orthorhombic SnPbSi2Ge4 (Fmm2) (-4.5% biaxial strain in the (001) plane) was studied in DFT-PBEsol, where its unit cell dimension a equals 7.890 Å, its lattice constant b equals 7.943 Å, its cell length c equals 12.30 Å, its ρ equals 5.797 g/cc, its nearest-neighbor distance averaged over all atoms equals 2.458 Å and its shortest center-to-vertex distance in the Pb coordination polyhedron equals 2.599 Å.